{"formula": "monoclinic lithium magnesium uranium sulfide (Li2MgUS4)", "sg": "P2/m, No. 10", "xc": "DFT-r2SCAN", "electron density of states mass [m_e]": 2.6, "effective density of conduction states at 300 K [per cm³]": 1e+20, "distance to the next conduction band of its spin [eV]": 0.20, "distance to the conduction bottom of the other spin [eV]": 0.88, "hole mass [m_e]": 1.7, "hole density of states mass [m_e]": 3.4}
{"formula": "hexagonal C2SiTa4Zn", "sg": "P-6m2, No. 187", "xc": "DFT-r2SCAN", "electrons per atom (filled shells, C 2p)": 3.3, "band centre from the Fermi level (filled shells, C 2p) [eV]": -5.13}
{"formula": "monoclinic indium niobium oxide (InNbO4)", "sg": "C2/m, No. 12", "xc": "DFT-r2SCAN", "electron mass (along b) [m_e]": 0.94, "electron mass (at 25° from the normal to the ab plane) [m_e]": 11, "electron mass (at 25° from a) [m_e]": 38}
{"formula": "monoclinic ordered Hg0.5Cd0.5S", "sg": "P21/m, No. 11", "xc": "r2SCAN+rVV10", "volume [Å³/atom]": 24.2}
{"formula": "Hf6CoPt2", "sg": "Amm2", "xc": "DFT-r2SCAN", "interband ε2 (3 eV)": 14, "interband ε2 (5 eV)": 10}
{"formula": "CaAgMnCl6", "sg": "P-31c", "xc": "r2SCAN+U", "volume [Å³/atom]": 24.1}
{"formula": "monoclinic P2Sc6SiTe3", "sg": "C2/m, No. 12", "xc": "DFT-r2SCAN", "absorption of a small sphere in water (400 to 700 nm) [μm²/μm³]": 13, "absorption of a small sphere in water (700 to 1350 nm) [μm²/μm³]": 6.4}
{"formula": "orthorhombic yttrium zinc germanide (Y6Zn5Ge)", "sg": "Cmmm, No. 65", "xc": "DFT-r2SCAN", "bulk modulus [GPa]": 68}
{"formula": "monoclinic plutonium molybdenum silicide (Pu2Mo3Si4)", "sg": "P21/c, No. 14", "xc": "DFT-r2SCAN", "electrons per atom (filled shells, Pu 6d)": 2.8, "band centre from the Fermi level (filled shells, Pu 6d) [eV]": -3.44, "electrons per atom (filled shells, Pu 5f)": 5.3, "band centre from the Fermi level (filled shells, Pu 5f) [eV]": -1.16, "electrons per atom (filled shells, Mo 4d)": 5.3, "band centre from the Fermi level (filled shells, Mo 4d) [eV]": -2.50}
{"formula": "trigonal Ba3LaO9Sb2", "sg": "P-3m1, No. 164", "xc": "DFT-r2SCAN", "states at the Fermi level [per eV per atom]": 0.093}
{"formula": "tetragonal intermetallic Sc2Mg5Zr", "sg": "I4/mmm, No. 139", "xc": "DFT-r2SCAN", "magnetisation [T]": 0.064, "spin polarisation at Fermi level [%]": 22}
{"formula": "FeInGaF6", "sg": "C2", "xc": "r2SCAN+U", "mean spins with what they induce (Fe) [μB]": 4}
{"formula": "cubic intermetallic YPtBi", "sg": "F-43m, No. 216", "xc": "r2SCAN+rVV10", "electrons per atom (filled shells, Y 4d)": 2.1, "band centre from the Fermi level (filled shells, Y 4d) [eV]": -2.99, "electrons per atom (filled shells, Pt 5d)": 9.0, "band centre from the Fermi level (filled shells, Pt 5d) [eV]": -3.81, "electrons per atom (filled shells, Bi 6s)": 1.7, "band centre from the Fermi level (filled shells, Bi 6s) [eV]": -11.81}
{"formula": "orthorhombic CuScSe2SrTe", "sg": "Cmcm, No. 63", "xc": "DFT-HSE06", "calculated band gap [eV]": 1.14}
{"formula": "hexagonal PrP3O9·3H2O", "sg": "P-6, No. 174", "xc": "DFT-r2SCAN", "mean Bader basin volume (Pr) [Å³]": 16.3, "mean Bader basin volume (H) [Å³]": 2.1, "mean Bader basin volume (P) [Å³]": 2.9, "mean Bader basin volume (O) [Å³]": 16.1}
{"formula": "tetragonal intermetallic Sc5Ni2Ru", "sg": "I4/mcm, No. 140", "xc": "DFT-r2SCAN", "field gradient Vzz (Ni) [×10²¹ V/m²]": 3.93, "field gradient's asymmetry (Ni)": 0.35, "quadrupole coupling size (Ni) [MHz]": 15.4, "highest NQR line (Ni) [MHz]": 7.85, "field gradient Vzz (Ru) [×10²¹ V/m²]": -8.67, "field gradient's asymmetry (Ru)": 0.00}
{"formula": "monoclinic zirconium vanadium telluride (Zr2VTe6)", "sg": "C2/m, No. 12", "xc": "r2SCAN+rVV10", "formation energy [eV/atom]": -0.83}
{"formula": "rhombohedral intermetallic Ca2Ni3Ir", "sg": "R-3m, No. 166", "xc": "DFT-r2SCAN", "mean Bader basin volume (Ca) [Å³]": 12.3, "mean Bader basin volume (Ni) [Å³]": 15.5, "mean Bader basin volume (Ir) [Å³]": 22.9}
{"formula": "hexagonal lanthanum rhodium silicide (LaRh6Si4)", "sg": "P-6m2, No. 187", "xc": "DFT-r2SCAN", "plasma frequency [eV]": 3.43, "rms Fermi velocity [×10⁵ m/s]": 4.64, "resistivity times mean free path [×10⁻¹⁶ Ω m²]": 20.4, "lowest plasma frequency [eV]": 3.25, "highest plasma frequency [eV]": 3.78, "resistivity times mean free path along best axis [×10⁻¹⁶ Ω m²]": 17.6}
{"formula": "Ag3NbI2F6", "sg": "C2/m", "xc": "DFT-r2SCAN", "hole mass (at 2° from the normal to the ab plane) [m_e]": 0.75, "hole mass (along b) [m_e]": 1.0, "hole mass (at 2° from a) [m_e]": 2.3}
{"formula": "rhombohedral intermetallic Mg2Cu3Al2", "sg": "R-3m, No. 166", "xc": "DFT-r2SCAN", "shear modulus [GPa]": 47.8, "Young's modulus [GPa]": 121, "Poisson ratio": 0.26, "density [g/cm³]": 4.48, "hydrostatic bulk modulus [GPa]": 82.7, "universal anisotropy index": 0.81}
{"formula": "monoclinic intermetallic Ca3Ag2Zn4", "sg": "C2/m, No. 12", "xc": "DFT-r2SCAN", "volume [Å³/atom]": 22.2}
{"formula": "monoclinic Eu2Ge2Se5", "sg": "P21/c, No. 14", "xc": "r2SCAN+rVV10", "calculated band gap [eV]": 0.09}
{"formula": "rhombohedral B2BiO6Y", "sg": "R-3, No. 148", "xc": "DFT-r2SCAN", "shear modulus [GPa]": 52.7, "Young's modulus [GPa]": 140, "Poisson ratio": 0.33, "density [g/cm³]": 5.54, "hydrostatic bulk modulus [GPa]": 133, "universal anisotropy index": 1.3}
{"formula": "tetragonal lanthanum gallium germanide (LaGa2Ge2)", "sg": "I4/mmm, No. 139", "xc": "DFT-r2SCAN", "states at the Fermi level per eV per atom of its element (La 5d)": 0.35, "states at the Fermi level per eV per atom of its element (La 4f)": 0.14, "states at the Fermi level per eV per atom of its element (Ga 4s)": 0.078, "states at the Fermi level per eV per atom of its element (Ga 4p)": 0.18, "states at the Fermi level per eV per atom of its element (Ge 4s)": 0.037, "states at the Fermi level per eV per atom of its element (Ge 4p)": 0.35}
{"formula": "orthorhombic intermetallic Y2AgAl3", "sg": "Fmmm, No. 69", "xc": "DFT-r2SCAN", "states at the Fermi level per eV per atom of its element (Y 4d)": 1.05, "states at the Fermi level per eV per atom of its element (Ag 4d)": 0.098, "states at the Fermi level per eV per atom of its element (Al 3p)": 0.32}
{"formula": "tetragonal CuIn2PS2", "sg": "I-4m2, No. 119", "xc": "DFT-r2SCAN", "bulk over shear modulus": 2.47, "longitudinal sound speed [km/s]": 4.81, "transverse sound speed [km/s]": 2.46, "mean sound speed [km/s]": 2.76, "Debye temperature [K]": 290, "minimum lattice thermal conductivity [W/(m K)]": 0.68}
{"formula": "cubic intermetallic TiNb2Mo", "sg": "Fm-3m, No. 225", "xc": "DFT-r2SCAN", "bulk modulus [GPa]": 173}
{"formula": "cubic AsPdTe", "sg": "P213, No. 198", "xc": "DFT-r2SCAN", "electrons per atom (filled shells, Te 5s)": 1.8, "band centre from the Fermi level (filled shells, Te 5s) [eV]": -11.95, "electrons per atom (filled shells, Te 5p)": 4.0, "band centre from the Fermi level (filled shells, Te 5p) [eV]": -3.82}
{"formula": "Sr2Zn2Al", "sg": "C2/m", "xc": "DFT-r2SCAN", "volume [Å³/atom]": 27.1}
{"formula": "monoclinic C6H8CuN10O2", "sg": "P21/c, No. 14", "xc": "r2SCAN+rVV10", "mean Bader basin volume (Cu) [Å³]": 9.7, "mean Bader basin volume (C) [Å³]": 6.7, "mean Bader basin volume (O) [Å³]": 15.3, "mean Bader basin volume (N) [Å³]": 12.6, "mean Bader basin volume (H) [Å³]": 4.9}
{"formula": "MnGeSe3", "sg": "R-3", "xc": "r2SCAN+rVV10", "states at the Fermi level [per eV per atom]": 0.41}